First-principles data

| compound | space group | functional | remark | result | lab value |
|---|---|---|---|---|---|
| monoclinic Pb3Se2Br2 | C2/m | r²SCAN+rVV10 | - | calculated minimum direct band gap 1.45 eV; calculated band-gap energy (incl. SOC) 0.92 eV | Pb3Se2Br2 (cubic): band gap 1.48 eV |
| K3AuSn4 | Pmmn | HSE06 | - | calculated minimum direct band gap 0.88 eV; calculated band-gap energy (incl. SOC) 0.78 eV; calculated SOC-corrected minimum direct gap 0.86 eV | - |
| ferberite (WFeO4) | P2/c | HSE06 | - | calculated minimum direct band gap 2.24 eV; calculated band-gap energy (incl. SOC) 2.18 eV | - |
| Tl4USe4 | C2/m | HSE06 | - | calculated minimum direct band gap 2.06 eV | - |
| monoclinic NaZnSO4F | C2/c | GW (G0W0 from r²SCAN) | - | calculated minimum direct band gap 8.45 eV; QP renormalization factor Z_VBM 0.81; Z_CBM 0.87; calculated band-gap energy (incl. SOC) 8.26 eV; calculated SOC-corrected minimum direct gap 8.45 eV | - |
| Ca2AuSb | Fm-3m | r²SCAN+rVV10 | - | calculated minimum direct band gap 0.48 eV; calculated band-gap energy (incl. SOC) 0.10 eV | - |
| monoclinic BiPmNa2S4 | P2/m | r²SCAN | 4f levels left out | calculated minimum direct band gap 2.53 eV | - |
| monoclinic NaP2Po | P2_1/m | r²SCAN+rVV10 | - | calculated minimum direct band gap 0.87 eV; calculated band-gap energy (incl. SOC) 0.31 eV | - |
| trigonal Tc2MnHgO8 | P-3m1 | r²SCAN+U+rVV10 | - | calculated minimum direct band gap 1.64 eV; calculated band-gap energy (incl. SOC) 1.58 eV | - |
| monoclinic SnSc2K2S6 | C2/m | HSE06 | - | calculated minimum direct band gap 2.69 eV; calculated band-gap energy (incl. SOC) 2.16 eV; calculated SOC-corrected minimum direct gap 2.68 eV | - |
| monoclinic Na2B2Se7 | C2/c | HSE06 | - | calculated minimum direct band gap 2.60 eV; calculated band-gap energy (incl. SOC) 2.47 eV | - |
| Sr4CuMn2O9 | P1 | HSE06 | - | calculated minimum direct band gap 3.71 eV | - |
| trigonal CoBiSeO6 | P-31c | HSE06 | - | calculated minimum direct band gap 3.21 eV; calculated band-gap energy (incl. SOC) 2.80 eV; calculated SOC-corrected minimum direct gap 2.97 eV | - |
| triclinic C20H30N8O8 | P-1 | HSE06 | - | calculated minimum direct band gap 3.20 eV; calculated band-gap energy (incl. SOC) 3.12 eV | - |
| monoclinic C10H12AgN5O3 | C2/c | HSE06 | - | calculated minimum direct band gap 3.97 eV; calculated band-gap energy (incl. SOC) 3.96 eV | - |
| triclinic InAuSe2 | P-1 | HSE06 | - | calculated minimum direct band gap 1.69 eV; calculated band-gap energy (incl. SOC) 1.56 eV; calculated SOC-corrected minimum direct gap 1.68 eV | - |